{"compound": "intermetallic Hf₂TaAg", "space_group": "Ama2", "method": "r2SCAN+SOC", "remark": "doubtful: it includes the strain energy of another functional's geometry", "energy of mixing from Ta3Ag and Hf3Ag in the Pm-3n structure [meV/atom]": -13.50}